Computed values

Within TASK, V_O near the orthorhombic HfO2(100)/amorphous Al2O3 interface (site 5.8 Å deep in the orthorhombic HfO2 layer from interface 2, bound to 3 Hf atoms) (remark: one site in one model; shallow levels aren't counted) is found to have a favoured charge state with the Fermi level at the valence band edge of orthorhombic HfO2 of 2 e and a most stable charge state for EF at the conduction band minimum of orthorhombic HfO2 of -2 e.